HSE06+D3 predicts that ZrSe₄ (space group Cmmm) has a magnetization M of 0.00 μ_B/atom.
r2SCAN+D4 predicts that HfNb₂Br₆ (space group P1) (non-spin-polarized) has a theoretical density of 5.87 g/cm³.
r2SCAN+rVV10 gives KNb2Se4 (space group Pmm2) a mean atomic volume of 25.3 A^3/atom.
HSEsol gives lithium aluminum disulfide (space group I4̄2d) a theoretical band gap of 4.41 eV.
r2SCAN gives Sr₂BiRuO₆ (space group P2₁/c) a largest atomic magnetic moment of 1.61 Bohr magnetons, a magnetic polarization J of 0.00 T and an energetic preference for ferromagnetism over the lowest-lying alternative ordering of -24 meV per magnetic atom.
r2SCAN, on the structure from r2SCAN+rVV10, of the electrons alone, at long wavelengths predicts that HgB₂S₄ (space group I4̄) has an index of refraction computed with r²SCAN of 2.663 and a r2SCAN birefringence of 0.167.
HSE06 gives Ra2Ba2Ta2O9 (space group P-3m1) a magnetization M of 0.00 μ_B/atom.
r2SCAN+rVV10 predicts that Tl₂PbO₂ (space group P3̄m1) has a theoretical density of 10.39 g/cm³ and an atomisation energy per atom of 3.52 eV/atom.